Calculated properties

We ran r2SCAN on monoclinic HfN2Ta2Ti (No. 6) and found that its mean Ta-site bond distance (CN = 3) is 2.169 Å.
We ran PET-MAD-S 1.6 (machine-learned potential) on tetragonal CaSrZn (No. 129) (remark: without LO-TO splitting) and found that its highest optical phonon frequency at Γ is 210 cm^-1.
When tetragonal InMg2Nb (No. 123) is calculated with HSE06, the bulk modulus is 85 GPa.
When orthorhombic O8Sn3Ti (No. 71) is calculated with PBEsol, the maximum zone-centre vibrational frequency of the computational cell is 744.0 cm^-1 and the energy of mixing ΔE_mix (reference states: SnO2 and TiO2, both in space group P42/mnm) is 25.59 meV per atom.
We ran PET-MAD-S 1.6 (machine-learned potential) on monoclinic HgMg3O4 (No. 12) and found that its bulk modulus is 137 GPa.
We ran optB88-vdW on cubic Ag2ScZn (No. 225) and found that its C44 is 45.75 GPa and its isotropic Poisson ratio (VRH) is 0.376.
When rhombohedral CdSTe3Zn3 (No. 160) is calculated with Stillinger-Weber (force field), the lowest optical-branch frequency at the BZ center (negative for an imaginary mode) is 84.50 cm^-1.
We ran r2SCAN on triclinic GePt5 (No. 2) and found that its V/N is 15.4 Å3/atom.